We ran RPBE on the Mo monomer on Cu(111) with a quarter of the first-layer atoms replaced by Mg (remark: the same calculation in r2SCAN+rVV10 missed its lab check on metal adatoms; the added element's arrangement is assumed) and found that its adsorption energy from the free atom (negative if bound) is -2.352 eV.
When the Ru monomer on W(110) with a quarter of the first-layer atoms replaced by Au is calculated with RPBE (remark: the same calculation in r2SCAN+rVV10 missed its lab check on metal adatoms; the adatom is metastable, as it's lower once it enters or rearranges the surface; the added element's arrangement is assumed), the adsorption energy from the free atom (negative if bound) is -6.082 eV.
When a lone Mo adatom on two epitaxial Pd monolayers strained to the in-plane lattice of the underlying Ru(0001) is calculated with r²SCAN+rVV10 (remark: this method missed its lab check on metal adatoms; functionals disagree on its spin; the added element's arrangement is assumed), the adsorption energy from the free atom (negative if bound) is -3.346 eV.
We ran r²SCAN+rVV10 on a lone Mo adatom on Mo(110) capped with one pseudomorphic Ru monolayer (remark: this method missed its lab check on metal adatoms; the added element's arrangement is assumed) and found that its adsorption energy from the free atom (negative if bound) is -5.110 eV.
When a single W adatom on one layer of pseudomorphic W on Ta(110) is calculated with RPBE (remark: the same calculation in r2SCAN+rVV10 missed its lab check on metal adatoms; the added element's arrangement is assumed), the adsorption energy from the free atom (negative if bound) is -6.462 eV.